According to HSE06, the (001) face of orthorhombic SnMgCaO4 in Imma (outermost layer Ca, subsurface 2 O, from the bulk band edges) has an ionization potential of 5.8 eV.
At the r2SCAN+rVV10 level, the (11-20) face of rhombohedral ordered Cd0.8Zn0.2Se in R3m (outermost layer Cd4ZnSe5, subsurface Cd4ZnSe5) shows a surface energy of 0.5 J/m².
At the HSE06 level, the (110) face of tetragonal Hg2GeSiP4 in I-4 (outermost layer P, subsurface HgSi, from the bulk band edges) shows an ionization potential of 5.5 eV.
According to r2SCAN, the (100) face of B20 iron germanide in P213 (outermost layer Ge, subsurface Fe) has a surface energy of 1.3 J/m².
According to r2SCAN+rVV10, the (001) face of tetragonal cesium tetrachlorochromate(II) in I4/mmm (outermost layer CsCl, subsurface CrCl2) has a work function of 2.5 eV.
According to r2SCAN with HSE06 band edges, a F-on-O substitution (FO) in cubic indium germanate in Fd-3m (48f site at (0.42, 0.12, 0.12), most favorable growth conditions for the defect) (remark: further charges may be stable) has a formation energy with Fermi level in mid gap of -1.20 eV.
According to r2SCAN+rVV10 with HSE06 band edges, N on Te's site in pyrite-type MgTe2 in Pa-3 has a transition level above valence band (0/-1) of 0.05 eV and a transition level below conduction band (0/-1) of 1.77 eV.
According to r2SCAN+rVV10, the (310) face of cubic cesium germanium tribromide in Pm-3m (outermost layer a half-occupied layer of Br, subsurface CsGeBr, from the bulk band edges) has an ionization potential of 4.3 eV.
At the r2SCAN level, the (010) face of orthorhombic VBiCa2O6 in Cmc21 (outermost layer a half-occupied layer of O, subsurface VO) shows a surface energy of 0.6 J/m².
According to HSE06, In on a lattice site next to C in an interstitial position (In_Si–C_i) in silicon has a binding energy (positive if they attract) (Fermi level at the valence band's top) of 1.02 eV, a binding energy (positive if they attract) (Fermi level at mid-gap) of 0.91 eV, a binding energy (positive if they attract) (Fermi level at the conduction band's bottom) of 0.69 eV and a binding energy (positive if they attract) (between neutral defects) of 1.35 eV.
According to r2SCAN with HSE06 band edges, a Si-on-vanadium substitution (Si_V) in cubic hafnium pyrovanadate in Pa-3 (remark: further charges may be stable) has a unpaired electrons (charge 0) of 1 and a unpaired electrons (charge -1) of 0.00.
According to HSE06, N on O's site in Ba2YTaO6 in Fm-3m (remark: The perfect crystal gains by a distortion that a defect or a carrier set off in another calculation, so it is probably unstable at 0 K, and these numbers are for the undistorted form) has a transition level above valence band (+3/+2) of 0.83 eV, a transition level below conduction band (+3/+2) of 4.13 eV, a transition level above valence band (0/-1) of 1.84 eV and a transition level below conduction band (0/-1) of 3.12 eV.